formula & method & remark & minimum energy thermochemically required for the reaction at 0 K [eV] \\
\hline
SeBr2 + Br⁻ channel of DEA to gaseous SeBr3 & r²SCAN-D4//ωB97X-D3(BJ) & not checked against measurements & -2.20 \\
dissociative electron attachment to gas-phase As(SH)3 forming SH⁻ and As(SH)2 & B2GP-PLYP-D3(BJ)//ωB97X-D3(BJ) & not checked against measurements & 0.24 \\